DFT results

Within PBEsol+DMFT, TiGeN2O [#9] is found to have a computed bandgap energy of 3.7 eV.